Crystal  Case  Functional  Remark  Result
Cl_O in amorphous In-Ga-Zn-O (In:Ga:Zn = 2:3:1)  at an O site originally bonded to Ga at 1.84 Å, Ga at 1.87 Å, In at 2.07 Å  HISS  a learned potential made the glass; not checked against measurements; one site in one model; one of its charges may have a lower form; the ion has left its site, so it's more like an interstitial near a neutral vacancy; includes a lasting rearrangement of the glass  transition level ε(+/−) measured down from the CBM -0.16 eV
Hf on N's site in free-standing monolayer h-BN  -  r²SCAN+rVV10 with spin–orbit coupling  the conduction band edge is a weakly bound state; such values missed their lab check  transition level ε(2+/+) measured down from the CBM 6.76 eV
N on O's site in amorphous InGaZnO4 (cooled at 270 K/ps)  at an O site originally bonded to Ga at 1.87 Å, Ga at 1.92 Å, In at 2.18 Å, Zn at 2.22 Å  HSE06  a learned potential made the glass; not checked against measurements, and a related check on crystals missed; the RPA puts such levels lower in energy; one site in one model; may include the glass's own relaxation; includes a lasting rearrangement of the glass  transition level ε(+/−) measured down from the CBM 0.75 eV